Computed values

formula	symmetry	system	functional	remark	result
rhombohedral Al4ZnAs4S	#160	biaxially strained by +2.4% in the (0001) plane, cell otherwise fixed	r2SCAN meta-GGA	-	mean distance to the nearest neighbour 2.435 Å; shortest distance from Al to its first shell of neighbours 2.295 Å; longest distance from Al to its first shell of neighbours 2.491 Å
C	R-3m	+3.6% uniaxial strain along [0001], other dimensions held	r²SCAN+rVV10	-	mean distance to the nearest neighbour 1.418 Å; shortest distance from C to its first shell of neighbours 1.418 Å; longest distance from C to its first shell of neighbours 1.418 Å
akimotoite (MgSiO3)	-	+1.5% strain along the [1-100] axis, no transverse cell relaxation	r2SCAN meta-GGA	-	mean distance to the nearest neighbour 1.816 Å; shortest distance from Mg to its first shell of neighbours 1.995 Å; longest distance from Mg to its first shell of neighbours 2.196 Å
ZnAsS3	C2/m	on the lattice of ZnPS3	r²SCAN+D3(BJ)	-	mean distance to the nearest neighbour 2.219 Å; mean distance from the As site to its 4 nearest neighbours 2.206 Å
SrBeSbH	P3m1	+3% uniaxial strain along [0001], other dimensions held	HSE06 hybrid DFT	-	mean distance to the nearest neighbour 1.988 Å; shortest distance from Sr to its first shell of neighbours 2.495 Å; longest distance from Sr to its first shell of neighbours 2.495 Å
AuCu2In	P4/mmm	on the lattice of AuAg2In	r2SCAN meta-GGA	-	mean distance to the nearest neighbour 2.910 Å; mean distance from the Cu site to its 12 nearest neighbours 2.964 Å
hexagonal AgCaAs	#186	constrained to the CaAgSb lattice	r2SCAN meta-GGA	-	mean distance to the nearest neighbour 2.910 Å; mean distance from the As site to its 10 nearest neighbours 3.188 Å
Al4GeO8	C2/m	+2% uniaxial strain along [100], other dimensions held	r2SCAN meta-GGA	-	mean distance to the nearest neighbour 1.800 Å; shortest distance from Al to its first shell of neighbours 1.751 Å; longest distance from Al to its first shell of neighbours 2.038 Å
tetragonal Pt3YP	#99	biaxially strained by -3% in the (001) plane, cell otherwise fixed	r2SCAN meta-GGA	-	mean distance to the nearest neighbour 2.394 Å; shortest distance from Pt to its first shell of neighbours 2.210 Å; longest distance from Pt to its first shell of neighbours 2.334 Å
tetragonal CuAgAuPd	#119	-	r2SCAN meta-GGA	-	mean distance to the nearest neighbour 2.768 Å; lattice constant a 4.003 Å; lattice constant c 7.646 Å; mean distance from the Cu site to its 12 nearest neighbours 2.789 Å
tetragonal Sr2F2ClBr	#99	constrained to the Ba2F2ClBr lattice	r2SCAN meta-GGA	doubtful: two programs disagree under PBEsol	mean distance to the nearest neighbour 2.807 Å; mean distance from the Sr site to its 4 nearest neighbours 2.576 Å
LuSeO3F	P21/m	on the lattice of InSeO3F	HSE06 hybrid DFT	-	mean distance to the nearest neighbour 1.824 Å; mean distance from the Lu site to its 7 nearest neighbours 2.215 Å
TiGeO4	P2/c	on the lattice of SnGeO4	r2SCAN meta-GGA	-	mean distance to the nearest neighbour 1.927 Å; mean distance from the Ti site to its 6 nearest neighbours 2.011 Å
tetragonal AlAgZr2	#123	+1.5% strain along the [110] axis, no transverse cell relaxation	r2SCAN meta-GGA	-	mean distance to the nearest neighbour 2.977 Å; shortest distance from Ag to its first shell of neighbours 3.020 Å; longest distance from Ag to its first shell of neighbours 3.088 Å
Hf2TaV3N6	R32	on the lattice of Hf2TaNb3N6	r2SCAN meta-GGA	-	mean distance to the nearest neighbour 2.189 Å; mean distance from the V site to its 6 nearest neighbours 2.175 Å
orthorhombic AuCuK2O4	#38	constrained to the Rb2CuAuO4 lattice	HSE06 hybrid DFT	-	mean distance to the nearest neighbour 2.083 Å; mean distance from the K site to its first shell of neighbours 3.061 Å
orthorhombic Co5Ti	#65	constrained to the TiIr5 lattice	r2SCAN meta-GGA	doubtful	mean distance to the nearest neighbour 2.646 Å; mean distance from the Co site to its 12 nearest neighbours 2.716 Å
hexagonal GaNiTi	#189	biaxially strained by +1% in the (10-10) plane, cell otherwise fixed	r2SCAN meta-GGA	-	mean distance to the nearest neighbour 2.497 Å; shortest distance from Ga to its first shell of neighbours 2.421 Å; longest distance from Ga to its first shell of neighbours 2.499 Å
MgZnPbSnSe4	P2/m	on the lattice of MgZnPbSnS4	r2SCAN meta-GGA	-	mean distance to the nearest neighbour 2.690 Å; mean distance from the Se site to its 6 nearest neighbours 2.774 Å
orthorhombic AlMo	#51	constrained to the MoPt lattice	r2SCAN meta-GGA	-	mean distance to the nearest neighbour 2.678 Å; mean distance from the Al site to its 12 nearest neighbours 2.781 Å
rhombohedral MoTiC	#166	constrained to the TiNbC lattice	r2SCAN meta-GGA	-	mean distance to the nearest neighbour 2.131 Å; mean distance from the Mo site to its 3 nearest neighbours 2.149 Å
tetragonal Al4GaN2As3	#119	constrained to the GaAl4N2P3 lattice	r2SCAN meta-GGA	-	mean distance to the nearest neighbour 2.113 Å; mean distance from the As site to its 4 nearest neighbours 2.331 Å
La2PdSi	Amm2	on the lattice of La2CuSi	r2SCAN meta-GGA	-	mean distance to the nearest neighbour 2.878 Å; mean distance from the Pd site to its 2 nearest neighbours 2.600 Å
Co2NiAl3	P4/mmm	on the lattice of Co2PtAl3	r2SCAN meta-GGA	-	mean distance to the nearest neighbour 2.516 Å; mean distance from the Ni site to its 12 nearest neighbours 2.650 Å
orthorhombic SnIn3Ag2	#42	-	r2SCAN meta-GGA	doubtful: the k-mesh, or the interpolation on it, may be too coarse	mean distance to the nearest neighbour 2.927 Å; lattice constant a 5.666 Å; lattice constant b 9.750 Å; lattice constant c 9.830 Å
trigonal Pt3SeS3Te2	#156	biaxially strained by +2.4% in the (0001) plane, cell otherwise fixed	r²SCAN+D3(BJ)	-	mean distance to the nearest neighbour 2.537 Å; shortest distance from Te to its first shell of neighbours 2.629 Å; longest distance from Te to its first shell of neighbours 2.630 Å
hexagonal Ti5Sc	#189	constrained to the ScHf5 lattice	r2SCAN meta-GGA	-	mean distance to the nearest neighbour 3.074 Å; mean distance from the Ti site to its 12 nearest neighbours 3.166 Å
monoclinic In4AsPSb2	#8	+1.2% [010]/[100] shear strain	r2SCAN meta-GGA	-	mean distance to the nearest neighbour 2.652 Å; shortest distance from P to its first shell of neighbours 2.572 Å; longest distance from P to its first shell of neighbours 2.628 Å
rhombohedral Hg3CdMgS5	#160	biaxially strained by -4.5% in the (10-10) plane, cell otherwise fixed	r2SCAN meta-GGA	-	mean distance to the nearest neighbour 2.438 Å; shortest distance from Mg to its first shell of neighbours 2.375 Å; longest distance from Mg to its first shell of neighbours 2.421 Å
trigonal Ti2S3Se	#164	constrained to the Hf2S3Se lattice	r²SCAN+D3(BJ)	-	mean distance to the nearest neighbour 2.496 Å; mean distance from the Ti site to its 6 nearest neighbours 2.507 Å
SrCu2O3	Pmmn	-1.5% uniaxial strain along [001], other dimensions held	DFT (PBEsol)	-	mean distance to the nearest neighbour 2.002 Å; shortest distance from Sr to its first shell of neighbours 2.596 Å; longest distance from Sr to its first shell of neighbours 2.605 Å
orthorhombic GaAgSTe	#24	constrained to the AgInSTe lattice	r2SCAN meta-GGA	-	mean distance to the nearest neighbour 2.559 Å; mean distance from the Ga site to its 4 nearest neighbours 2.538 Å